PET-OMat-S+D3(BJ) (machine-learned potential) predicts that monoclinic TiSn4S8Se2 in C2/m (remark: without LO-TO splitting) has a highest Γ-point phonon frequency of 329 cm^-1.

rev-vdW-DF2 predicts that monoclinic HfZrTiTe6 in Cm (-1% axial strain in the [010] direction) has a volume per atom of 28.6 Å³/atom.